Calculated properties

Compound & Symmetry & Functional & Remark & Result \\
\hline
CH$_3$GeNO & Pnma & r²SCAN+D3(BJ) & - & electron band mass 1.26 mₑ \\
In$_2$Mn & P4/mmm & DFT-r2SCAN & doubtful & ρ$_{calc}$ 6.923 g/cc \\